- KPbAsCl₆ (P312): r2SCAN+rVV10 valence-band separation Ev1 − Ev2 0.23 eV